At the PBEsol level, the step running along [1$\bar{2}$10] that results from misorientation towards (10$\bar{1}$0) on the (10$\bar{1}$1) surface of Co (space group P6$_{3}$/mmc, no. 194) (monolayer-high step on the unreconstructed (40$\bar{4}$3) vicinal surface, 17.0 Å wide terraces with closely spaced top two planes, edge termination second lowest in PBEsol energy, with 6-fold coordinated Co as its least coordinated atom) shows a step relaxation energy per period (unrelaxed minus relaxed) of 92 meV, an excess broken bonds over the flat terrace per repeat unit of the step edge (bond length ≤ 2.92 Å) of 2.56, a repeat distance along the step of 2.45 Å and a height of the surface step of 1.87 Å.